DFT results

Task: estimate the PBEsol on HSE06 geometries result for a vacancy–silicon defect pair (V_{Zn}–Si_{Zn}) in wurtzite zinc(II) oxide (charge +1, spin 1/2, about C1 symmetry, nucleus: Zn with 4 O at 1.97 to 1.98 Å, 3.56 Å from the atom with the most spin) (remark: the isotropic part lacks core polarization).
Answer: a_iso(⁶⁷Zn) -3.53 MHz and ⁶⁷Zn dipolar hyperfine coupling T (A∥ = a_iso + 2T) -0.56 MHz

Task: estimate the HSE06 hybrid DFT result for lithium on the zinc site in InGaZnO4 (indium gallium zinc oxide) (P2/m, monoclinic) (Ga and Zn ordered in rows, charge +1, spin 1, about C1 symmetry, nucleus: Zn with 4 O at 1.94 to 1.98 Å, 2.54 Å from the atom with the most spin) (remark: the isotropic part lacks core polarization).
Answer: a_iso(⁶⁷Zn) -8.93 MHz and ⁶⁷Zn dipolar hyperfine coupling T (A∥ = a_iso + 2T) 0.94 MHz